Crystal; Symmetry; System; Functional; Result
Cr1 Ge1 Ni1; Cmcm; V_Ni[0], calculated in a cell of 24 atoms; PBEsol+DMFT; "largest lasting moment of a d shell in the paramagnet 2.685 μB; largest instantaneous moment of a d shell 3.162 μB"
H4NI; P4/nmm; neutral H vacancy, 48-atom cell; PBEsol+D3(BJ); "net spin moment of the cell 1 μB; largest spin moment on one atom 0.281 μB"